compound	space group	method	theoretical Eg [eV]
NaSrAlH₂F₄	P3	r2SCAN+rVV10	4.20
LaCo4Ga	Cmmm	DFT (r2SCAN)	0.00